With LDA on r2SCAN+rVV10 geometries, we obtain for Gd replacing a host Hf atom at the head-to-tail 90° domain wall lying in the (011) plane of orthorhombic Hf0.5Zr0.5O2 (Pca2_1, No. 29) (a twin that exchanges b and c, by the operation (a,c,b), cations ordered in planes that alternate along a, charge -1, defect at (0, 0, 0) of the non-polar parent's cell, one defect per 75 Å² of wall, wall moving with oxygen staying in its cation tetrahedron) (remark: not checked against measurements) a barrier for the same area of wall without the defect of 0.088 eV. With RPBE ΔSCF on r2SCAN+rVV10 geometries, we obtain for a Ru atom (bonded to 6 C, and to 4 W of the surface) of intact adsorbed Ru(EtCp)2 on uncovered (110) face of tungsten (surface coverage 0.88 nm⁻²) (remark: its lab check passed, but had no case like this; partly dissociated, with a bond stretched by over 18%; its calibration, in a metal, may not carry over; less sure for a transition metal in a compound) a core-level Ru 3d5/2 binding energy (from the Fermi level, calibrated to one measured line) of 279.96 eV. Calculations on an O atom (bonded to 2 Ga and 1 Zn; 2.73 Å from the defect) at interstitial H (charge -1; as a hydroxyl; nearest metals Ga at 2.4 Å, Zn at 2.4 Å, In at 2.7 Å, Ga at 3.0 Å and Ga at 3.0 Å) in amorphous phase of In-Ga-Zn-O with 1:3:2 cation stoichiometry with r2SCAN (remark: not checked against measurements; a learned potential made the glass; metals trap two of the electrons, and in HSE06 such forms are almost never as stable as charge +1; without the cell's charged background, about 0.2 eV higher per unit of positive charge; with the core hole its sign may differ) yield an initial-state O 1s binding-energy shift (relative to its element's mean in the defect-free film) of 0.09 eV and an initial-state O 1s binding-energy shift (relative to the same atom without the defect) of 0.00 eV. Calculations on the recoil ejection of O from the surface of rearranged form of fluorinated wurtzite ZnO(10-10), with F (kick 25° from the outward normal at a random open azimuth to the O atom with 3 O-Zn bonds to the surface, 1.73 Å below the highest atom, 1.34 nm² cell at 0 K, single trajectory after a 7.681 eV recoil) with r2SCAN molecular dynamics yield a rise of the O (at 6.72 fs) of 0.57 Å, a rise of the O (at 13.41 fs) of 1.05 Å, a rise of the O (at 22.23 fs) of 1.51 Å, a rise of the O (at 35.85 fs) of 2.01 Å, a rise of the O (at 55.68 fs) of 2.52 Å and a rise of the O (at 81.44 fs) of 3.04 Å. With DD-RSH-CAM + a hydrogenic model with r2SCAN's band mass, we obtain for the Gd_Pb defect in galena (lead sulphide) (remark: spin-orbit coupling matters here, and is left out; this method missed its lab check; 4f levels left out) a transition level above valence band (+1/0) of 0.59 eV and a transition level below conduction band (+1/0) of 0.00 eV. With r2SCAN, we obtain for S_i migration in cubic tungsten mononitride (WN) in No. 221 (at the highest saddle point of the 3D migration path, S with 5 N and 4 W neighbors and host N off-site, while at the energy minimum S displaces one N and sits on its site) a shortest S-N distance of 2.03 Å, a shortest S-W distance of 2.35 Å and a distance of S from the nearest ideal N site (a vacated one) of 0.98 Å. Calculations on SiMe3(NHSiMe3) adsorbed on Si(110), with one H on each top Si atom (non-dissociative adsorption, θ = 0.80 nm⁻²) with rev-vdW-DF2//r2SCAN+rVV10 (remark: not checked against measurements) yield an adsorption energy (negative if bound) of -0.46 eV. Calculations on a free-standing (011) film of 3 cation layers cut from antipolar orthorhombic (Pbca) Hf0.5Zr0.5O2 (indexed on a 10.0 × 5.2 × 5.1 Å cell, Hf and Zr in alternate planes, bare) with r2SCAN+rVV10 (remark: not checked against measurements; the film left that phase as it relaxed, and what it became depends on the search) yield an effective coordination number in cation layer 1 (counted from the surface, mean of both faces) of 5.2 and an effective coordination number in cation layer 2 (counted from the surface, mean of both faces) of 5.7. Calculations on the band of the symmetric C-H stretch of CH2 bonded to C and Zn (one mode per cell) at the reacting site before the step O-H* + O-ZnEt* → (O)2Zn* + C2H6 (earlier: ZnEt2 binds at O-H and loses Et as C2H6) on InGaZnO4 (amorphous, surface OH: 6.9 nm⁻²) (supercell cross-section 1.2 nm²) with r2SCAN+rVV10 (remark: such values missed their lab check in r2SCAN+rVV10; one small patch, and a learned potential made the glass) yield a harmonic wavenumber of 3018 cm-1, an anharmonic wavenumber (Morse estimate) of 2886 cm-1 and a harmonic wavenumber with D in place of H of 2193 cm-1. With ωB97X-D3(BJ), we obtain for the transition state for the gas-phase ligand-exchange reaction SiCl(CH3)3 + GeH4 → SiH(CH3)3 + GeH3Cl (via the spin-singlet route) a Ge-Cl distance (forming bond) of 2.63 Å and a Ge-Cl Mayer bond order (forming bond) of 0.41. With PBEsol on r2SCAN geometries, we obtain for rhodium diffusing by the vacancy mechanism in trigonal ditantalum carbide (Ta2C) in No. 164 (occupying the Ta lattice site, associated with a missing Ta atom) (remark: not checked against measurements) a solute-vacancy binding energy (positive if they attract) of 0.56 eV. Calculations on layered hexagonal phase of AlN containing calcium at 8.33% and hafnium at 8.33% of the cation sites, constrained to stay flat (epitaxially strained to the (0001) plane of the wurtzite phase at +2% biaxial strain, single Al40Ca4Hf4N48 SQS) with PBEsol (remark: the same calculation in HSE06 missed its lab check) yield a computed band gap (counting any defect levels) of 1.8 eV. With HSE06, we obtain for an O vacancy near the Al2O3/Ga-terminated GaAs(001) interface (1.3 Å into the amorphous Al2O3 from interface 2, the lower cation-terminated (001) face of GaAs against Al2O3, at a site bonded to 2 Al + 1 Ga) (remark: one site in one model; shallow levels aren't counted; a lower structure may be missing) a stable charge with the Fermi level at the VBM of GaAs of 2 e and a stable charge with the Fermi level at the CBM of GaAs of 0.00 e. With r2SCAN on HSE06 geometries, we obtain for the (Zn_Al + Zn_Al) complex in α-aluminium oxide (charge +1, spin 3/2, about C1 symmetry, nucleus: O with 3 Al at 1.89 to 1.98 Å and 1 Zn at 2.09 Å, 2.57 Å from the atom with the most spin) (remark: the ground state is unsure; in a test radical the isotropic part was over 25% off the all-electron value) an isotropic ¹⁷O hyperfine coupling a of -13.8 MHz and an axial ¹⁷O hyperfine coupling b (A∥ = a + 2b) of -14.2 MHz. With r2SCAN+rVV10, we obtain for the band of the Hf-O stretch of O bonded to Hf and Y (one mode per cell) at the reacting site after the step Y-O-H* + HfCl4 → Y-O-HfCl3* + HCl (earlier: YCp3 binds at O-H and loses Cp as CpH, then H2O replaces the grafted group's Cp with OH, releasing CpH (twice)) on α-cristobalite SiO2(101) with 4.9 single silanols per nm² (1.6 nm² cell) (remark: one OH had gained or lost an atom beforehand, which the equation doesn't show; the product may have lower forms) a mean length of the stretching bonds of 1.837 Å and a Cartesian force constant between the bond's two atoms (along the bond) of 33.4 eV/Å². With r2SCAN, we obtain for an O atom (bonded to 3 Ga; 3.57 Å from the defect) at an O vacancy holding one H (charge -1; as H on metal; the missing O was bonded to 3 Ga; nearest metals Ga at 1.9 Å, Ga at 2.0 Å, Ga at 2.2 Å, Ga at 3.0 Å and Ga at 3.2 Å) in glassy Ga2O3 (remark: not checked against measurements; a learned potential made the glass; metals trap two of the electrons; without the cell's charged background, about 0.2 eV higher per unit of positive charge; with the core hole its sign may differ) an initial-state O 1s binding-energy shift (relative to its element's mean in the defect-free film) of 0.05 eV and an initial-state O 1s binding-energy shift (relative to the same atom without the defect) of -0.03 eV. Calculations on an isolated Ti adatom on Ir(111) under 3% biaxial tensile strain with r2SCAN+rVV10 (remark: this method missed its lab check on metal adatoms; the program warned about an electronic state) yield an adsorption energy from the free atom (negative if bound) of -6.789 eV. Calculations on polar orthorhombic Hf0.25Zr0.75O2 with Si substituting for 6.25% of the cations (no applied stress, one quasirandom Zr23Hf7Si2O64 supercell, lowest-energy route found for polarity inversion of 32 f.u., path unconstrained) with HSE06 on r2SCAN+rVV10 geometries (remark: not checked against measurements; a more distorted form of the stress-free polar phase is lower; the path passes a structure below both polar states) yield a switching barrier of 1.3 meV per formula unit. With r2SCAN on HSE06 geometries, we obtain for titanium-site vanadium in tetragonal strontium titanium oxide (charge -1, spin 1, about C1 symmetry, nucleus: O with 1 Ti at 1.88 Å, 1 V at 1.99 Å and 3 Sr at 2.66 to 2.76 Å, 1.99 Å from the atom with the most spin, mean of 2 alike) (remark: some of the distortion may be the host's own; in a test radical the isotropic part was over 25% off the all-electron value) an isotropic ¹⁷O hyperfine coupling a of 2.58 MHz and an axial ¹⁷O hyperfine coupling b (A∥ = a + 2b) of -0.79 MHz. With harmonic transition-state theory on RPBE//rev-vdW-DF2, we obtain for the elementary step O2* → 2O* on Rh(111) in the presence of 9.9 CO* per nm² (cell cross-section 1.01 nm^2) (remark: any barrier to entering the layer is left out) a log10 of the reaction probability per collision from the gas (300 °C, if the layer doesn't block it) of -7.1. With r2SCAN + one-dimensional multiphonon theory with HSE06 coupling, we obtain for the Tc_Si defect in β-trisilicon tetranitride in No. 176 (total spin moment of 1 μB in the 0 charge state and 0 μB in the -1 charge state) (remark: from an extrapolated curve; other routes probably dominate; such values missed their lab check badly, and real capture can be far faster) a direct multiphonon capture cross-section at 300 K (hole capture at charge -1) of 1.2e-23 cm². Calculations on a shorted capacitor of wurtzite Al0.67Sc0.33N (0001) on Pt(111) and under Nb-ended NbN(111) (8 cation planes thick, ordered alloy with zigzag chains of the rarer cation, fcc Pt and rock-salt NbN strained to fit the film, abrupt single-domain model, polarized away from the top interface) with PBEsol with a finer k-mesh on r2SCAN+rVV10 geometries (remark: the same calculation in HSE06 missed its lab check; the top electrode is strained by up to 5.0%) yield an electron barrier (interface that the polarization points away from) of 1.00 eV, an electron barrier (interface that the polarization points toward) of 1.91 eV, a hole barrier (interface that the polarization points away from) of 1.87 eV and a hole barrier (interface that the polarization points toward) of 0.97 eV. With RPBE//rev-vdW-DF2, we obtain for the reaction Ni(CH2CHCH2)* → Ni* + CH2CHCH2* on Ni/Si-terminated NiSi(010) (axes b < a < c) (remark: only an estimate, as no saddle converged) an activation barrier from the adsorbed reactant of 0.65 eV. Calculations on O interstitial in amorphous In-Ga-Zn-O (In:Ga:Zn = 3:1:2) (site whose q = 0 optimized structure is a peroxide, cation distances 1.93 Å (Zn) and 2.44 Å (In) for one O, 2.27, 2.31 and 2.32 Å (all In) for the other, n-type limit with EF at the CBM, ½O2 reservoir) with HISS (remark: a learned potential made the glass; not checked against measurements, and a related check on crystals missed; one site in one model; includes a lasting rearrangement of the glass) yield a formation energy (charge -2) of -1.82 eV.